Calculated properties

3-atom Re cluster on θ-TaN(0001) with a full layer of NH in the sites of the next N, most stable horizontal arrangement by PBEsol (remark: an idealized termination) => shortest intracluster Re–Re distance 2.22 Å, d_min(N_surf) 1.99 Å, overall charge state of the cluster from Bader charge analysis 1.27 e, Hirshfeld-partitioned net spin moment on the supported cluster 0.3 μB, cluster–support adhesion energy, E_adh (gas-phase cluster fixed in the adsorbed geometry as reference, positive for binding) 4.10 eV